With ωB97M-V//r²SCAN+rVV10, we obtain for XeF₂ on hydroxylated α-Al₂O₃(0001) with 15.3 bridging OH per nm² (coverage 0.73 × 10¹⁴ cm⁻², molecular state) (remark: not checked against measurements) an E_slab+ads − E_slab − E_ads,free of -0.56 eV.
With RPBE//rev-vdW-DF2, we obtain for MoCp2Cl2 adsorbed on Mo(110) (remark: the same calculation in rev-vdW-DF2 missed its lab check; some starts fell apart, so it may be short-lived) a chemisorption or physisorption energy (negative if bound) of -0.93 eV and an E_f (vs. Mo(s), CH₄(g), HCl(g), H₂(g)) of 11.63 eV.
With HSE06-D3//r²SCAN+rVV10, we obtain for CF3 adsorbed on Si(100)-(2×1), with one Cl on each dimer atom (coverage 0.85 per nm², intact) (remark: not checked against measurements; a bond of the surface opens) an E_slab+ads − E_slab − E_ads,free of -0.24 eV.
Calculations on atomic O adsorbed on α-cristobalite SiO2(101) with 4.9 single silanols per nm² (adsorbate surface density 0.61 × 10¹⁸ m⁻²) with CCSD(T)-corrected RPA+rSE//r²SCAN+rVV10 (remark: not checked against measurements; at best metastable, as a reacted form is lower in r2SCAN+rVV10; a bond of the surface opens) yield an E_slab+ads − E_slab − E_ads,free of -1.04 eV.
Calculations on Al(C₂H₅)F₂* on Al/Co-terminated CoAl(110) with rev-vdW-DF2 (remark: this method missed its lab check) yield a chemisorption or physisorption energy (negative if bound) of -1.76 eV and an E_f (vs. Al(s), CH₄(g), HF(g), H₂(g)) of -3.01 eV.
With RPBE, we obtain for NO adsorbed on the clean Ru(0001) surface (coverage 0.99 × 10¹⁴ cm⁻², molecular state) (remark: the same calculation in r2SCAN+rVV10 missed its lab check) an E_slab+ads − E_slab − E_ads,free of -2.23 eV.
With r²SCAN+rVV10, we obtain for OH adsorbed on the clean Pt(111) surface (coverage 0.94 × 10¹⁴ cm⁻², molecular state) (remark: this method missed its lab check; the program warned about an electronic state) an E_slab+ads − E_slab − E_ads,free of -2.33 eV.
With optB88-vdW//rev-vdW-DF2, we obtain for Ir(211) with adsorbed CH₄ (remark: the same calculation in rev-vdW-DF2 missed its lab check) a chemisorption or physisorption energy (negative if bound) of -0.22 eV.
With rev-vdW-DF2, we obtain for surface-bound O₂ on silicon-terminated NbSi₂(101̄2) (remark: this method missed its lab check; some starts fell apart, so it may be short-lived) a chemisorption or physisorption energy (negative if bound) of -2.63 eV and a formation energy relative to H₂O(g) and H₂(g) of 2.22 eV.
With r²SCAN+rVV10, we obtain for TiF₄ adsorbed on the clean Co(0001) surface (coverage 1.19 × 10¹⁴ cm⁻², molecular state) (remark: this method missed its lab check) an E_slab+ads − E_slab − E_ads,free of -0.75 eV.
With rev-vdW-DF2, we obtain for O₃ adsorbed on Rh(111) with an Cl precoverage of 6.0 nm⁻² (slab cell with a surface area of 1.01 nm²) (remark: this method missed its lab check on clean surfaces; an adsorbed state may be short-lived; it may split as it lands) a chemisorption or physisorption energy (negative if bound) of -2.18 eV.
With RPBE//rev-vdW-DF2, we obtain for CH3NH2 adsorbed on Si/Ti-terminated C54-TiSi2(131) (axes a < b < c) (remark: the same calculation in rev-vdW-DF2 missed its lab check) a chemisorption or physisorption energy (negative if bound) of -1.05 eV and an E_form (ref. CH₄(g), NH₃(g), H₂(g)) of 0.11 eV.
With RPA@PBEsol//r²SCAN+rVV10, we obtain for SiH₄ on clean monoclinic HfO₂(001) (coverage 0.95 × 10¹⁴ cm⁻², molecular state) (remark: not checked against measurements; the surface is metastable, as it has a lower form; at best metastable, as a reacted form is lower in r2SCAN+rVV10; a bond of the surface opens) an E_slab+ads − E_slab − E_ads,free of -1.34 eV.
With ωB97M-V//r²SCAN+rVV10, we obtain for Si(OEt)4 adsorbed on 4H-SiC(0001), with one H on each top Si atom (coverage 0.64 × 10¹⁴ cm⁻², molecular state) (remark: not checked against measurements) an E_slab+ads − E_slab − E_ads,free of -0.69 eV.
With rev-vdW-DF2, we obtain for Cu(111) with adsorbed N(CH₃)₃ (remark: this method missed its lab check) a chemisorption or physisorption energy (negative if bound) of -0.82 eV and an E_form (ref. CH₄(g), NH₃(g), H₂(g)) of 1.80 eV.
With r²SCAN+rVV10//rev-vdW-DF2, we obtain for NiCp2 adsorbed on Ni/Si-terminated NiSi(111) precovered with 2.6 H per nm² (slab cell with a surface area of 1.54 nm²) (remark: the same calculation in rev-vdW-DF2 missed its lab check on clean surfaces) a chemisorption or physisorption energy (negative if bound) of -1.37 eV and a change in adsorption energy relative to the clean surface (positive = weaker binding) of 0.40 eV.
Calculations on Cl₂ on the clean rutile TiO₂(110) surface (coverage 0.87 × 10¹⁴ cm⁻², molecular state) with rev-vdW-DF2//r²SCAN+rVV10 (remark: not checked against measurements; depends on the slab's thickness) yield an E_slab+ads − E_slab − E_ads,free of -0.46 eV.
With HSE06-D3//r²SCAN+rVV10, we obtain for SiH₄ adsorbate on a fluorinated m-ZrO₂(1̄11) slab, 18.0 F atoms/nm² (coverage 0.75 × 10¹⁴ cm⁻², molecular state) (remark: not checked against measurements; the surface is metastable, as it has a lower form) an E_slab+ads − E_slab − E_ads,free of -0.38 eV.
Calculations on NH₃ adsorbed at a hydroxylated wurtzite ZnO(0001) surface bearing 5.6 OH in bridging sites per nm² (coverage 0.92 × 10¹⁴ cm⁻², molecular state) with rev-vdW-DF2//r²SCAN+rVV10 (remark: not checked against measurements; the slab has an unscreened polarization field; a bond of the surface opens) yield an E_slab+ads − E_slab − E_ads,free of -1.12 eV.
With rev-vdW-DF2//r²SCAN+rVV10, we obtain for SiMe3Cl adsorbed on Si0.5Ge0.5(100)-(2×1), with one H on each dimer atom (coverage 0.82 × 10¹⁴ cm⁻², molecular state) (remark: not checked against measurements; one random arrangement of the alloy) an E_slab+ads − E_slab − E_ads,free of -0.32 eV.
Calculations on MoF₃ on Si-terminated hexagonal MoSi₂(101̄1) with optB88-vdW//rev-vdW-DF2 (remark: the same calculation in rev-vdW-DF2 missed its lab check; the surface itself rearranges; a bond is so stretched that an adsorbate may be little more than its pieces; some starts fell apart, so it may be short-lived) yield a chemisorption or physisorption energy (negative if bound) of -3.88 eV and a formation energy with Mo(s), HF(g) and H₂(g) as reference states of -2.71 eV.
Calculations on HCOOH adsorbed on β-Si3N4(0001) with 6.0 F and 6.0 NH per nm² (coverage 0.67 per nm², intact) with HSE06-D3//r²SCAN+rVV10 (remark: not checked against measurements) yield an E_slab+ads − E_slab − E_ads,free of -0.54 eV.
With rev-vdW-DF2, we obtain for butanal adsorbed on TiN(111), with a full layer of NH in the places of the next N (coverage 1.08 × 10¹⁴ cm⁻², molecular state) (remark: not checked against measurements; an idealized termination) an E_slab+ads − E_slab − E_ads,free of -0.44 eV.
Calculations on Si₂Cl₆/Si-terminated CoSi₂(111) with an Co precoverage of 2.7 nm⁻² (slab cell with a surface area of 1.12 nm²) with optB88-vdW//rev-vdW-DF2 (remark: the same calculation in rev-vdW-DF2 missed its lab check on clean surfaces) yield a chemisorption or physisorption energy (negative if bound) of -1.14 eV.